r2SCAN+D3(BJ)-ATM predicts that Li₄Te₃S [P1] has an orientationally averaged effective hole mass (harmonic average) of 0.753 m_e.
GGA-PBEsol gives Sr₆CuN [C2/m] (cell parameters taken from Sr₆AuN) a lowest Γ-point phonon frequency excluding acoustic modes (imaginary reported as negative) of 50.42 cm⁻¹.
HISS gives PtTiCuAl₃ [Pmm2] a V/N of 16.8 Å³/atom.
TASK predicts that MnGaSn [I4mm] (remark: not the ground state) has a density of states within about 0.2 eV of the Fermi energy of 0.616 states/eV per atom, an average Fermi velocity of 6.736 10⁵ m/s, a spin polarization ratio near the Fermi energy of -41.58 % and a highest spin moment of any atom of 3.503 μB.
SG4 predicts that Nb6Cu3Ag [Amm2] (-1.5% biaxial strain in the (010) plane) has a density of states within about 0.2 eV of the Fermi energy of 0.602 states/eV per atom.
HSE06 gives chalcopyrite ZnSnN₂ a computed smallest valence-to-conduction band gap at the same k-point of 1.250 eV.
PET-OMAD-S (machine-learned potential) gives La2AgZn3 [P-6m2] (remark: doubtful: it relaxed to a cell whose proportions differ from the given one's by over 8%; without LO-TO splitting) a top zone-centre optical mode of 156 cm⁻¹.
HSE06 predicts that SrPt₂Zn₃ [P6/mmm] (+2.25% [11-20]/[1-100] shear strain) has a density of states within about 0.2 eV of the Fermi energy of 0.322 states/eV per atom, an E_strain of 1.128 meV/atom and a shear stress σs of 0.842 GPa.